DFT results

## HP3-silicon(IV) sulfide, -4.5% uniaxial strain along [001]
PBEsol results
energy relative to the unstrained cell: 2.915 meV/atom
uniaxial stress, positive in tension: -0.949 GPa